DFT results

When silicon monotelluride (SiTe) (Fm-3m, No. 225) is calculated with r2SCAN+rVV10, the energy of formation is 0.3 eV per atom.
We ran r2SCAN+U on NiGeO2 (P21/c, No. 14) and found that its energy of formation is -1.2 eV per atom.
When CsAuTe (Pmma, No. 51) is calculated with HSE06+D3, the energy of formation is -0.7 eV per atom.
We ran r2SCAN on Zr4C3N (R-3m, No. 166) and found that its energy of formation is -1.3 eV per atom.
We ran r2SCAN on LiSrCaGe3 (Fmmm, No. 69) and found that its energy of formation is -0.6 eV per atom.
We ran r2SCAN on Co13Ni2 (P-1, No. 2) and found that its energy of formation is 0.0 eV per atom.
We ran r2SCAN+U on LiCuPO4 (I-4, No. 82) and found that its energy of formation is -2.1 eV per atom.
We ran r2SCAN on Ag3Ga (P-6m2, No. 187) and found that its energy of formation is 0.0 eV per atom.
When CaFe3Si4O12 (C2, No. 5) is calculated with r2SCAN+U, the energy of formation is -2.7 eV per atom.
When rucklidgeite (PbBi2Te4) (R-3m) is calculated with r2SCAN+rVV10, the energy of formation is -0.3 eV per atom. Experiment gives it a formation enthalpy of -168.5 kJ/mol (298 K).
We ran r2SCAN+rVV10 on MgAl10O16 (R3m, No. 160) and found that its energy of formation is -3.3 eV per atom.
When pyrochlore indium germanate is calculated with r2SCAN, the energy of formation is -1.8 eV per atom.